Simulation summary

1. V12FeCoNi2 (Fm-3, No. 202): AM05 volume 12.2 Å³/atom